Calculated properties

Interstitial H (charge 0; as H on metal; nearest metals Zn at 1.7 Å, Zn at 1.7 Å, Zn at 2.6 Å, Zn at 2.7 Å and Zn at 3.0 Å) in InGaZnO4 (amorphous, quench rate = 270 K/ps) was studied in LAK on r2SCAN geometries (remark: not checked against measurements; a learned potential made the glass; this form is never the stable one in HSE06), where its square root of the second central moment of the full EPR spectrum due to In, Ga and H hyperfine interactions equals 9.7 mT, its RMS field spread σ_B of the whole In, Ga and H EPR hyperfine pattern about its center of gravity (largest single-nucleus contribution excluded) equals 3.2 mT and its normalized participation ratio of the spin density (~170-atom cell) equals 0.048.